Simulation summary

Calculations on ordered In0.5Ga0.25Al0.25N (Fmm2) with DFT-r2SCAN yield an energy difference ΔE with respect to the I-4 ordered configuration of 36.24 meV/atom.